First-principles data

crystal & case & method & remark & result \\
\hline
amorphous Si3N4 with 4.3 NH2 and 4.3 NH per nm² & H2O adsorbed on a full inhibitor layer of octylphosphonic acid (bound by OctPO3H2 + NH2* → PC8H18O3* + NH3; 4.3 per nm²), 1.16 nm² cell, gas at 10 Pa & transition-state theory on rev-vdW-DF2//r2SCAN+rVV10 & r2SCAN+rVV10 missed its lab check on layers' densities and losses; one patch of a glass that a learned potential made; the slab has a lower form & common logarithm of the fraction of sites occupied by the intact molecule at equilibrium at 250 °C, disregarding reactions -12.2 \\
clean tungsten (110) surface & reaction MoOCl4 → MoOCl3* + Cl* at a full inhibitor layer of aniline (bound by aniline → C6H6N* + ½ H2; 2.7 per nm²), less one molecule per cell,, in-plane cell area 1.48 nm² & r2SCAN+rVV10 & not checked against measurements & ΔEr for forming the adsorbed products from the non-interacting reactants -6.12 eV \\
methylated amorphous SiO2 (a model of SiOCH), with 2.8 Si-CH3 and 1.4 OH per nm², carrying the product of O-H* + CoCp(CO)2 → O-Co(CO)2* + CpH & reaction Co(CO)2* + H2 → CoH(CO)2* + H* (with that H on an atom that held the fragment), 1.45 nm² supercell, gas pressure 10 Pa & transition-state theory on HSE06-D3(BJ)//r2SCAN+rVV10 & not checked against measurements; one patch of a glass that a learned potential made; the slab may have a lower form; with estimated vibrations & log10(k/s⁻¹) from the adsorbed state at 250 °C 8.8 \\
clean TiN(100) & reaction Ru(tmm)(CO)3 → Ru(tmm)(CO)2* + CO* (Ru(tmm)(CO)3 = tricarbonyl(trimethylenemethane)ruthenium) at a full inhibitor layer of isopropanol (bound by iPrOH → C3H7O* + ½ H2; 5.0 per nm²), less one molecule per cell,, 1.78 nm² supercell, gas pressure 10 Pa & transition-state theory on r2SCAN+rVV10 & not checked against measurements; from a constrained structure, not a true saddle; its electronic state is in doubt; the top may be a constrained point on the way into the layer; with estimated vibrations & Arrhenius activation energy referenced to the adsorbed state at 250 °C 1.15 eV; log10 of the prefactor of the reaction from the adsorbed state in s⁻¹ at 250 °C 11.3; log10(k/s⁻¹) from the adsorbed state at 250 °C 0.3; log10 of the forward turnover frequency in s⁻¹ at 250 °C, neglecting the reverse reaction -8.7 \\